DFT results

At the r2SCAN level, a Si dangling bond (backed by two Si and one O) near the interface of HfO2 on Si(001) (0.6 Å into the Si from interface 2, the lower (001) face of Si against HfO2, total charge 0, reaction: Si-H → bare Si + H on a nearby anion) (remark: one path at one site in one model; an end point may not be fully relaxed; the same calculation in HSE06 missed its lab check) shows a barrier for the forward reaction of 1.56 eV, an activation energy of the reverse reaction of 0.17 eV and a reaction energy, ΔE of 1.40 eV.
According to r2SCAN, a Si dangling bond (backed by three O) near the interface of nitrided SiO2 on Si0.75Ge0.25(110) strained to Si (6.1 Å into the amorphous SiO2 from interface 1, total charge +1, reaction: Si-H + H on an anion → bare Si + H2) (remark: one path at one site in one model; the same calculation in HSE06 missed its lab check) has a barrier for the forward reaction of 0.47 eV, an activation energy of the reverse reaction of 0.15 eV and a reaction energy, ΔE of 0.31 eV.